First-principles data

Q: What does r2SCAN give for interstitial B in monoclinic HfO2 [P21/c] (net spin 0 μB at charge +3 and 1 μB at charge +2, in a metastable form at charge +3) (remark: one charge is never the lowest (negative U); such energies were too low in their lab check)?
A: The vertical optical ionization energy, electron to the conduction band, initial charge state +2 is 3.26 eV.

Task: estimate the DD-r²SCAN result for a Re-for-Si substitution in beta-silicon nitride (net spin 2 μB at charge -5 and 1 μB at charge -6) (remark: an unsure charge correction; such values missed their lab check).
Answer: vertical optical ionization energy, electron to the conduction band, initial charge state -6 1.50 eV and vertical emission energy for radiative hole capture at charge state -6 5.45 eV

Task: estimate the r2SCAN result for an interstitial Au atom in α-alumina [R-3c, no. 167] (net spin 0 μB at charge +1 and 1 μB at charge 0, in a metastable form at charge 0) (remark: one charge is never the lowest (negative U); it has rearranged away from the named sites; such energies were too low in their lab check).
Answer: vertical optical ionization energy, electron to the conduction band, initial charge state 0 2.86 eV and vertical emission energy for radiative hole capture at charge state 0 4.29 eV

Q: What does r2SCAN give for a Hg-for-Zr substitution in m-zirconia (net spin 1 μB at charge +1 and 0 μB at charge 0, in a metastable form at charge +1) (remark: the host also self-traps holes; such energies were too low in their lab check)?
A: The E_abs for hole photoemission to the valence band from q = +1 (vertical) is 1.32 eV.

Q: What does HSE06 give for Se on Si's site next to interstitial H in diamond cubic Si [Fd-3m] (net spin 0 μB at charge +1 and 1 μB at charge 0) (remark: depends on the cell's size; such energies were too low in their lab check)?
A: The vertical optical ionization energy, electron to the conduction band, initial charge state 0 is 0.06 eV, the vertical emission energy for radiative hole capture at charge state 0 is 1.08 eV and the E_abs for hole photoemission to the valence band from q = +1 (vertical) is 1.14 eV.

Q: What does HSE06 give for a vacancy on the Si sublattice in alpha-quartz silica [P3₂21, no. 154] (net spin 0 μB at charge -2 and 1 μB at charge -3) (remark: a lower electronic state was found; an unsure charge correction; such energies were too low in their lab check)?
A: The vertical optical ionization energy, electron to the conduction band, initial charge state -3 is 5.62 eV and the vertical emission energy for radiative hole capture at charge state -3 is 2.20 eV.